Calculated properties

Al3 Ba1 Cu6 Sr2 (No. 164) by r2SCAN => energy of formation -0.25 eV/atom
Li2 O6 Ti1 W1 (No. 34) by r2SCAN => energy of formation -2.65 eV/atom
Cu2 Sr1 (No. 141) by r2SCAN => energy of formation -0.03 eV/atom
SrCdBiH (P-3m1) by r2SCAN => energy of formation -0.55 eV/atom
Cl1 S1 Sc1 (No. 59) by rev-vdW-DF2 => energy of formation -2.17 eV/atom
As2 Ba2 Zn1 (No. 72) by HSE06 => energy of formation -1.11 eV/atom
CaCu5-type YFe₅ by r2SCAN => energy of formation 0.01 eV/atom
Mo2 Ti2 Zr1 (No. 139) by LDA => energy of formation -0.03 eV/atom
Cu8 Li15 Sn6 (No. 225) by r2SCAN => energy of formation -0.14 eV/atom
Rb1 Sb1 Sr1 (No. 62) by HSE06+D3 => energy of formation -0.93 eV/atom
Cs1 P1 Si1 Te1 (No. 12) by r²SCAN+rVV10 => energy of formation -0.54 eV/atom
N3 Rb1 (No. 63) by r²SCAN+rVV10 => energy of formation -0.22 eV/atom; vs experimental value: N3 Rb1 (I4/mcm): formation enthalpy = -0.42 kJ/mol (298 K)
CsNaBe2Cl6 (C2/c) by r²SCAN+rVV10 => energy of formation -1.94 eV/atom
H4 Na2 Pd1 (No. 139) by r2SCAN => energy of formation -0.31 eV/atom
Ac1 La4 (No. 63) by r²SCAN+rVV10 => energy of formation 0.00 eV/atom
F3 Lu1 (No. 221), without spin polarization by r2SCAN => energy of formation -4.30 eV/atom; vs experimental value: F3 Lu1 (Pnma): formation enthalpy = -1701 kJ/mol (298 K)
As1 H1 Si1 (No. 156) by PBEsol => energy of formation 0.00 eV/atom
Hg1 Pt5 Si1 (No. 123) by r2SCAN => energy of formation -0.33 eV/atom
Ag1 Ba1 Cu1 Ge1 Se4 (No. 82) by r2SCAN => energy of formation -0.83 eV/atom
Li4CuCl5 (I4/mmm) by r²SCAN+rVV10 => energy of formation -1.79 eV/atom
Ga1 Se2 (No. 4) by r²SCAN+D4 => energy of formation -0.49 eV/atom
Ce1 Ga2 Ir1 (No. 63) by r2SCAN => energy of formation -0.78 eV/atom
Ba1 Cu2 (No. 141) by r2SCAN => energy of formation 0.01 eV/atom
Bi1 K1 O6 Sr1 Zr1 (No. 216) by HSE06 => energy of formation -2.24 eV/atom
S2 Sb2 Se1 (No. 160) by r²SCAN+rVV10 => energy of formation -0.26 eV/atom
Br1 Cl1 (No. 63) by vdW-DF2 => energy of formation -0.14 eV/atom
Fe1 K1 Se2 (No. 15) by r2SCAN => energy of formation -0.93 eV/atom
Ge1 Po1 Ti1 (No. 129) by rev-vdW-DF2 => energy of formation -0.43 eV/atom
BaMg2Sb2 (P-3m1) by r²SCAN+rVV10 => energy of formation -0.96 eV/atom
Tl2Sb (Pnma) by r2SCAN => energy of formation -0.01 eV/atom
ordered Ge₀.₅Si₀.₅ (No. 186) by r²SCAN+rVV10 => energy of formation 0.02 eV/atom
Ag1 Bi1 F6 Rb2 (No. 225) by r²SCAN+rVV10 => energy of formation -2.46 eV/atom